As measured, ZrO2 (P21/c) has a shear modulus of 96.3 GPa (monoclinic, polycrystal, 298 K), a Young's modulus of 253 GPa (α) and a Poisson's ratio of 0.3 (monoclinic, ceramic). rVV10 gives monoclinic ZrO2 in No. 14 a shear modulus (isotropic average) of 83.7 GPa, an isotropic Young's modulus of 218 GPa, an isotropic Poisson's ratio of 0.301, a c11 of 302 GPa, a c12 of 163 GPa and a c13 of 89.8 GPa.